Simulation summary

r2SCAN predicts that PuCrIn2O8 in Cmmm has an effective hole mass parallel to a of 1.4 mₑ, a b-axis hole mass mh,b of 4.8 mₑ and a hole effective mass along [001] of 5.0 mₑ.
r²SCAN+U+rVV10 gives MnK3Br5 in I4/mcm a V/N of 31.7 Å3/atom.
r²SCAN+rVV10 predicts that Cd2KCs2Br7 in I4/mmm has an enthalpy of formation of -1.54 eV/atom.
r²SCAN+rVV10 gives Rb3AgS2 in Ibam an electron effective mass of 0.46 mₑ.
r²SCAN+rVV10 predicts that PuY2Li3Te6 in C2/m has an electric field gradient Vzz at Y of -0.25 ×10²¹ V/m² and a η of the EFG at Y of 0.51.
r2SCAN gives AgMg2WO6 in P1 an elastic modulus c44 of 41.3 GPa, an elastic modulus c55 of 56.1 GPa, an elastic modulus c66 of 63.3 GPa, an elastic modulus c14 of -2.2 GPa, an elastic modulus c15 of -11.7 GPa and an elastic modulus c16 of 11.1 GPa.
r2SCAN predicts that Zn5RuZr6 in Cmmm has a calculated bandgap energy of 0.00 eV.
HSE06 gives Na5AlS4 in P21/m a calculated smallest direct gap of 3.84 eV and a calculated E_gap with SO coupling of 3.82 eV.
r2SCAN predicts that Ca2Sr3Si2N6 in C2/c has a shear modulus of elasticity of 49.8 GPa, a Young's modulus of 128 GPa, a Poisson ratio of 0.28, a ρ_calc of 3.96 g/cm^3, a bulk modulus under hydrostatic loading of 95.1 GPa and a universal anisotropy index A^U of 0.47.
r²SCAN+U gives Cu3B7O13I boracite a largest sphere-integrated spin magnetic moment of 0.77 Bohr magnetons, a splitting between spin-up and spin-down bands averaged over the top 1 eV of filled states of 0.001 eV, an avg. spin splitting (CBM to CBM + 1 eV) of 0.00 eV and an energy of the most stable non-altermagnetic spin configuration with respect to the most stable altermagnetic one of 1.7 meV per magnetic atom.
r²SCAN+U+rVV10 predicts that V2TlNaCl8 in R-3 has a hole effective mass in the ab plane of 13 mₑ and a hole effective mass along [001] of 12 mₑ.
r²SCAN+rVV10 predicts that Hg2RbF in Cmcm has a ⟨q_Bader⟩(Rb) of 0.86 e, a ⟨q_Bader⟩(Hg) of 0.01 e and a ⟨q_Bader⟩(F) of -0.88 e.